Calculated properties

RPBE on rescaled PBEsol geometries run on Ni (space group Fm-3m), (501) surface, unreconstructed, vicinal to (100) (remark: not checked against measurements) finished: work function = 4.50 eV; vs experimental value: Ni (Fm-3m): work function 5.35 eV
r²SCAN run on In-Ga-O in the amorphous phase (In:Ga at. ratio 2:1), O atom (bonded to 1 In and 3 Ga at 1.90 to 2.19 Å), sample 7, generated by quenching, no defect introduced (remark: such values missed their lab check; a learned potential made the glass) finished: quadrupole coupling C_Q of ¹⁷O = 2.02 MHz, field-gradient asymmetry η = 0.40
optB86b-vdW on r2SCAN geometries run on RuTi (space group Pm-3m), substitutional Ir on the Ti site, chemical potentials bounded by the elemental phases or spontaneous vacancy formation, competing compounds not considered (remark: not checked against measurements) finished: solution energy (Ru-rich, Ir from bulk Ir) = 0.90 eV, solution energy (Ti-rich, Ir from bulk Ir) = 2.43 eV
LAK on r2SCAN geometries run on Ga-Zn-O in the amorphous phase (Ga:Zn at. ratio 1:5), Zn atom (bonded to 4 O; 3.52 Å from the defect) at an O vacancy (charge +2; the missing O was bonded to 2 Ga and 1 Zn; nearest metals Ga at 1.9 Å, Zn at 2.2 Å, Zn at 3.3 Å, Zn at 3.5 Å and Zn at 3.5 Å) (remark: such values missed their lab check; a learned potential made the glass; includes a lasting rearrangement of the glass) finished: quadrupole coupling C_Q of ⁶⁷Zn = -6.4 MHz
r²SCAN run on Ga-Zn-O in the amorphous phase (Ga:Zn at. ratio 5:1), Ga atom (bonded to 4 O; 3.91 Å from the defect) at an O vacancy holding one H (charge -1; as H on metal; the missing O was bonded to 3 Ga and 1 Zn; nearest metals Ga at 1.6 Å, Ga at 1.7 Å, Ga at 2.3 Å, Zn at 2.6 Å and Ga at 3.4 Å) (remark: not checked against measurements; a learned potential made the glass; metals trap two of the electrons; without the cell's charged background, about 0.2 eV higher per unit of positive charge; with the core hole its sign may differ) finished: initial-state Ga 1s binding-energy shift (relative to its element's mean in the defect-free film) = 0.13 eV, initial-state Ga 1s binding-energy shift (relative to the same atom without the defect) = -0.03 eV
PBEsol on HSE06 geometries run on monoclinic HfO2(001) on amorphous SiO2, O vacancy with 2 Al in place of 2 Hf beside it (charge 0; 1.3 Å into the monoclinic HfO2 from the interface; nearest its centre are O at 2.1 Å, Al at 2.2 Å and Al at 2.3 Å) in a stack (remark: atoms' shifts narrowly missed their lab check; one small model of the interface) finished: initial-state O 1s binding-energy shift caused by the defect (one atom 2.1 Å from the defect's centre) = -0.05 eV, initial-state O 1s binding-energy shift caused by the defect (mean over 2 atoms 2.4 Å from the defect's centre, the 3rd highest in value of 3 sorts there) = -0.24 eV, initial-state O 1s binding-energy shift caused by the defect (one atom 2.4 Å from the defect's centre, the 2nd highest in value of 3 sorts there) = -0.04 eV, initial-state O 1s binding-energy shift caused by the defect (one atom 2.4 Å from the defect's centre, the highest in value of 3 sorts there) = 0.19 eV, initial-state Si 2p binding-energy shift caused by the defect (one atom 3.0 Å from the defect's centre) = -0.03 eV, initial-state O 1s binding-energy shift caused by the defect (one atom 3.1 Å from the defect's centre, the lower in value of 2 sorts there) = -0.27 eV
G0W0@ωB97X-D3(BJ)//ωB97X-D3(BJ) run on gaseous HfOCl2, name: dichlorooxohafnium (remark: not checked against measurements) finished: binding energy of occupied level 1 (counted from the highest, with levels of like energy grouped) = 11.3 eV, binding energy of occupied level 2 (counted from the highest, with levels of like energy grouped) = 11.5 eV, binding energy of occupied level 3 (counted from the highest, with levels of like energy grouped) = 11.9 eV, binding energy of occupied level 4 (counted from the highest, with levels of like energy grouped) = 12.3 eV, binding energy of occupied level 5 (counted from the highest, with levels of like energy grouped) = 12.5 eV, binding energy of occupied level 6 (counted from the highest, with levels of like energy grouped) = 12.6 eV
r2SCAN+rVV10 run on Bi_n (n = 5) on O-precovered Mo(110) (½ ML O in threefold hollows, 2×1 periodicity), lowest-energy 2D structure, lying flat (remark: the flat form isn't level) finished: shortest Bi-Bi distance within the cluster = 3.01 Å, shortest distance to a surface O atom = 2.34 Å, net Bader charge on the cluster = 0.55 e, net Hirshfeld spin moment on the cluster = 0.0 μB, adhesion energy against the free cluster frozen in this shape (positive if bound) = 7.16 eV
TASK on r2SCAN geometries run on GaSb (F-43m) at a substitutional S doping level of 5.5×10²⁰ cm⁻³ (Sb-site dopant fraction x = 3.12%), regular array of uncharged dopant atoms, r2SCAN+rVV10-optimized cell of the undoped host, spin-orbit effects omitted (remark: not checked against measurements) finished: shift of the valence band edge on doping (aligned at the host's cores) = -0.089 eV, spectral weight kept by the valence band edge = 95 %, share of the valence band edge on S = 1.0 %
HSE06 on r2SCAN geometries run on non-crystalline In–Ga–Zn oxide with [In]:[Ga]:[Zn] = 3:1:1, In atom (neighbours O at 2.10, 2.11, 2.12, 2.17 and 2.27 Å; nearest metal Ga at 2.85 Å; 2.8 Å from the defect) at interstitial H (charge +1; as a hydroxyl; nearest metals Zn at 2.4 Å, In at 2.6 Å, In at 2.7 Å, In at 2.8 Å and In at 3.4 Å) (remark: such values missed their lab check, which had only other elements; a learned potential made the glass) finished: quadrupole coupling C_Q of ¹¹⁵In = 401 MHz, field-gradient asymmetry η = 0.21
DD-PBE0 on HSE06 geometries run on HfZrO4 (space group Pc), Si on Hf's site next to interstitial O, polar orthorhombic phase, Hf and Zr in alternate (001) planes, charge -1, spin 1/2, about C1 symmetry (remark: this charge is never the stable one) finished: net spin on all the Hf atoms = 0.00 electrons, net spin on all the O atoms = 1.03 electrons, net spin on all the Si atoms = 0.00 electrons, net spin on all the Zr atoms = -0.03 electrons
r²SCAN run on amorphous In-Zn oxide (In:Zn = 1:2), O atom (bonded to 1 In and 3 Zn; 3.58 Å from the defect) at interstitial H (charge -1; as a hydroxyl; nearest metals Zn at 2.5 Å, Zn at 2.7 Å, In at 2.8 Å, Zn at 2.8 Å and In at 3.1 Å) (remark: such values missed their lab check; a learned potential made the glass; it may ionize in a larger cell; metals trap two of the electrons, and in HSE06 such forms are almost never as stable as charge +1; includes a lasting rearrangement of the glass) finished: quadrupole coupling C_Q of ¹⁷O = 0.93 MHz, field-gradient asymmetry η = 0.88
PBE0-D3(BJ)/SMD//B3LYP-D4 run on scission of the Si-N bond of Si(NH2)2(OH)-N(SiH3)2 (a Si3N4 model cluster) by H2PO4⁻ in aqueous solution, with 3 extra explicit water molecules and 1 M etchant, via an associative route (remark: this method missed its lab check) finished: Gibbs energy of the third intermediate relative to the separated reactants (adduct, 25 °C) = 8.2 kJ/mol, Gibbs energy of the fourth transition state relative to the separated reactants (Si-N breaks, 25 °C) = 11.4 kJ/mol, Gibbs energy of the product complex relative to the separated reactants (25 °C) = -22.4 kJ/mol
transition-state theory on PBEsol with r2SCAN+rVV10's prefactor run on a single Ni adatom at a B step (with a triangular microfacet) of Cu(111) (remark: the same calculation in r2SCAN+rVV10 missed its lab check on barriers; the prefactor is assumed, and may be tenfold off) finished: rate per path of descending the step by exchange (25 °C) = 5.4e+10 s⁻¹
r2SCAN on HSE06 geometries run on beta-silicon nitride, substitutional Rh on the Si site, charge 0, spin 1/2, about Cs symmetry, nucleus: Si with 4 N at 1.71 to 1.75 Å, 2.96 Å from the atom with the most spin, mean of 2 alike finished: net spin on the atom (in its Voronoi cell) = 0.003 electrons
rev-vdW-DF2 run on clean niobium (110) surface, ordered monolayer of the carboxylic acid C13H26O2 (R-COOH → RCOO* + ½ H2, R = dodecyl), 4.34 molecules/nm², 1 per cell (remark: this kind of calculation missed its lab check; such changes were mostly too negative; a carboxylate has bent over, and binds through its carbon too) finished: change in work function on coating = -1.23 eV
r2SCAN+rVV10//rev-vdW-DF2 run on reaction Rh(MeCp)(chd)* → Rh(cyclo[CH2CHCHCHCHCH])(MeCp)* + H* on Rh(111) precovered with 7.6 CO per nm², 1.57 nm² cell, chd: 1,3-cyclohexadiene (remark: the same calculation in rev-vdW-DF2 missed its lab check on clean surfaces' barriers; the barrier may be too high, as the path starts above the reactants' lowest state; any barrier to entering the layer is left out; the slab's lower magnetic state isn't used) finished: energy of the transition state relative to the gas-phase reactant = -1.63 eV
RPBE//r2SCAN+rVV10 run on hydroxylated α-Al2O3(0001), with 15.3 bridging OH per nm², reaction O-H* + Al2Cl6 → O-Al2Cl5* + HCl (first ligand exchange), 1.37 nm² cell (remark: not checked against measurements) finished: reaction energy (from the separated reactants to the separated products, at the best site found) = -0.69 eV
ωB97X-D3(BJ) run on the reactant complex of the gas-phase reaction Hf(MeCp)2(CH3)2 + Si(OH)(CH3)(OSiH3)2 → Hf(OSi(CH3)(OSiH3)2)(MeCp)2(CH3) + CH4, singlet; second reactant: a molecular model of a silanol beside a methyl; surface modeled: a low-k organosilicate finished: entropy at 298 K and 1 bar relative to the separated reactants = -206.2 J/(mol K), total Hirshfeld charge on the first reactant's atoms = 0.05 e
HSE06 (partly with r2SCAN force constants) + T-matrix run on zinc-blende indium phosphide, substitutional As on the In site, charge state +2 (remark: not checked against measurements; the defect's scattering is probably a little low; a charged defect's resonance can depend on the cell's size) finished: lowest resonant phonon-scattering frequency (sharp or broad, from the scattering phase shifts) = 3.0 THz
B3LYP-D4/C-PCM with 12 explicit outer waters run on [TiO(C2H4O2)2(H2O)3]²⁺(aq), octahedral, singlet, ligand bound by 2 carboxyl O, protonated at carboxyl O ×2; ligand, in any protonation state: acetate finished: mean bond length from Ti to the ligand's carboxyl O = 2.054 Å, mean bond length from Ti to oxo = 1.641 Å, mean bond length from Ti to water = 2.205 Å, number of hydrogen bonds donated to the outer waters = 7, number of hydrogen bonds accepted from the outer waters = 2
RPBE//rev-vdW-DF2 run on the reaction N2O* → N2* + O* on Ru(0001) precovered with 0.6 cymene per nm², 1.59 nm² cell, cymene: p-cymene (remark: not checked against measurements) finished: reaction energy (each species adsorbed separately) = -3.02 eV
PBEsol run on individual Al adatom on a bare (-111)-oriented monoclinic ZrO2 substrate (remark: the same calculation in r2SCAN+rVV10 missed its lab check on metal adatoms) finished: adsorption energy from the free atom (negative if bound) = -2.599 eV
r2SCAN-D4/SMD//B3LYP-D4 run on the aqueous reaction CH3C(O)OOH + SiF3(Si(GeH3)(SiH3)2) → CH3COOH + SiF3(OSi(GeH3)(SiH3)2), undissociated molecules at 1 mol/L in pure water, no explicit solvent (remark: checked against only a few measurements) finished: Gibbs energy of reaction at 25 °C = -483.7 kJ/mol
PBEsol on HSE06 geometries run on wurtzite aluminum nitride (space group P6_3mc), substitutional Zn on the Al site complexed with substitutional Ge on the Al site, spin-1/2 center with charge -1 and roughly C1 symmetry (remark: this charge is never the stable one) finished: net spin on all the Al atoms = 0.22 electrons, net spin on all the Ge atoms = 0.23 electrons, net spin on all the N atoms = 0.55 electrons, net spin on all the Zn atoms = 0.00 electrons
HSE06-D3(BJ)//r2SCAN+rVV10 with a CCSD(T) cluster correction run on H-terminated diamond(100)-(2×1) with one H per dimer atom, etch step (*C)2(*CH)CH + Br(g) → (*C)2(*CH)C• + HBr(g) (Br• taking H), lateral cell area of 1.01 nm² (remark: not checked against measurements; the gas has taken charge in one state, which semilocal DFT tends to put too low; without the halogen atom's spin-orbit coupling) finished: adsorption energy before reaction (negative if bound) = -0.41 eV
rev-vdW-DF2 run on bare tetragonal SrTiO3(001), SrO-ended, ordered monolayer of the carboxylic acid C19H38O2 (R-COOH → RCOO* + H*, R = octadecyl, H* on a surface anion), 4.95 molecules per nm², 3 per cell (remark: this kind of calculation missed its lab check) finished: monolayer thickness (from the uncoated surface's top atom to the molecules', not counting H) = 22.3 Å
HSE06 on r2SCAN geometries run on non-crystalline In–Ga–Zn oxide with [In]:[Ga]:[Zn] = 1:1:4, Ga atom (bonded to 4 O; 3.97 Å from the defect) at interstitial H (charge -1; as H on metal; nearest metals Zn at 1.6 Å, Zn at 1.7 Å, In at 2.9 Å, In at 2.9 Å and Zn at 3.0 Å) (remark: such values missed their lab check; a learned potential made the glass; usually not the lowest form at this charge) finished: quadrupole coupling C_Q of ⁷¹Ga = 12.1 MHz
r2SCAN molecular dynamics run on amorphous HfO2 with 6.7 OH per nm², then modified (added HCl: 0.8 per nm²), recoil ejection of Cl from the surface, single trajectory, Cl bonded to 1 surface Hf atom and 1.27 Å lower than the highest atom, given 6.928 eV of kinetic energy along the outward normal, 1.19 nm² supercell, T = 0 K (remark: a learned potential made the glass) finished: magnetic moment within the Cl's atomic spheres (at 67.2 fs) = 0.00 μB
PBEsol on r2SCAN geometries run on MoN (space group Pnma), Zr on Mo's site (remark: not checked against measurements; the perfect host can distort, which makes this less sure) finished: solution energy (against bulk Zr and bulk Mo) = -1.83 eV
HSE06 run on β-Ga2O3 (space group C2/m), Fe on Ga's site next to Zn on Ga's site, charge +1, spin 3/2, on the Ga site with 4 O at a mean 1.84 Å and the Ga site with 6 O at a mean 2.00 Å, about C1 symmetry, nucleus: O with 1 Fe at 1.86 Å and 2 Ga at 1.89 Å, 1.86 Å from the atom with the most spin (remark: the ground state is unsure) finished: principal ¹⁷O hyperfine value (smallest in size) = 1.80 MHz, principal ¹⁷O hyperfine value (middle in size) = -5.36 MHz, principal ¹⁷O hyperfine value (largest in size) = -15.3 MHz, core-polarization part of the isotropic ¹⁷O hyperfine coupling = 1.13 MHz
RPBE//rev-vdW-DF2 run on the reaction SiClN(C(CH3)(NCH3))(CH3)* → SiN(C(CH3)(NCH3))(CH3)* + Cl* on Ni/Si-terminated NiSi(010) (axes b < a < c) finished: activation barrier from the adsorbed reactant = 0.24 eV